DFT results

BaGaAlO4 in C2 | r²SCAN | 46 component of the elastic stiffness tensor in Voigt notation 1.5 GPa
AgCrTeO6 in Cc | r²SCAN and HSE06 | 46 component of the elastic stiffness tensor in Voigt notation -2.5 GPa
lanthanum copper antimonide La$_3$Cu$_3$Sb$_4$ in I-43d, cubic | r²SCAN | 11 component of the elastic stiffness tensor in Voigt notation 141 GPa | 12 component of the elastic stiffness tensor in Voigt notation 40.4 GPa | 44 component of the elastic stiffness tensor in Voigt notation 48.3 GPa
AgFO$_2$ in C222$_1$, orthorhombic | r²SCAN and HSE06 | 11 component of the elastic stiffness tensor in Voigt notation 28.2 GPa | 12 component of the elastic stiffness tensor in Voigt notation 22.9 GPa | 13 component of the elastic stiffness tensor in Voigt notation 17.0 GPa | 22 component of the elastic stiffness tensor in Voigt notation 57.8 GPa | 23 component of the elastic stiffness tensor in Voigt notation 18.2 GPa | 33 component of the elastic stiffness tensor in Voigt notation 27.7 GPa
AlCdSSb in R3m, rhombohedral | r²SCAN+rVV10 and r²SCAN | 11 component of the elastic stiffness tensor in Voigt notation 96.3 GPa | 12 component of the elastic stiffness tensor in Voigt notation 39.1 GPa | 13 component of the elastic stiffness tensor in Voigt notation 35.3 GPa | 33 component of the elastic stiffness tensor in Voigt notation 107 GPa | 44 component of the elastic stiffness tensor in Voigt notation 20.0 GPa | 14 component of the elastic stiffness tensor in Voigt notation -8.4 GPa
Pb2ZrTiO6 in P4mm | r²SCAN | 11 component of the elastic stiffness tensor in Voigt notation 253 GPa | 12 component of the elastic stiffness tensor in Voigt notation 75.6 GPa | 13 component of the elastic stiffness tensor in Voigt notation 82.3 GPa | 33 component of the elastic stiffness tensor in Voigt notation 97.5 GPa | 44 component of the elastic stiffness tensor in Voigt notation 32.4 GPa | 66 component of the elastic stiffness tensor in Voigt notation 74.1 GPa
Na₅Ho₄Si₄O₁₆F in I4̄ | r²SCAN | 11 component of the elastic stiffness tensor in Voigt notation 192 GPa | 12 component of the elastic stiffness tensor in Voigt notation 88.3 GPa | 13 component of the elastic stiffness tensor in Voigt notation 76.8 GPa | 33 component of the elastic stiffness tensor in Voigt notation 229 GPa | 44 component of the elastic stiffness tensor in Voigt notation 57.1 GPa | 66 component of the elastic stiffness tensor in Voigt notation 51.9 GPa
tetragonal AgTe$_2$Tm | r²SCAN+rVV10 and r²SCAN | 11 component of the elastic stiffness tensor in Voigt notation 74.4 GPa | 12 component of the elastic stiffness tensor in Voigt notation 36.5 GPa | 13 component of the elastic stiffness tensor in Voigt notation 41.4 GPa | 33 component of the elastic stiffness tensor in Voigt notation 69.4 GPa | 44 component of the elastic stiffness tensor in Voigt notation 29.7 GPa | 66 component of the elastic stiffness tensor in Voigt notation 40.8 GPa